Simulation summary

DFT-PBEsol predicts that Ba₄SbTe₂I (I4/mmm) (remark: doubtful) has an electron effective mass m* of 0.31 m_e.